{"formula": "BaSr2Ca3O6", "sg": "C2", "xc": "HSE", "avg. NN distance at the Ca site (4 neighbors) [angstrom]": 2.242}
{"formula": "Ca3Se2S", "sg": "Pm", "xc": "r²SCAN", "avg. NN distance at the Ca site (4 neighbors) [angstrom]": 2.853}